Computed values

Crystal, Symmetry, System, Theory, Remark, Atomic volume [Å^3/atom]
W2SO5, #99, +1% (110) biaxial strain, r²SCAN+rVV10, doubtful: it relaxed to a cell whose proportions differ from the given one's by over 8%, 17.8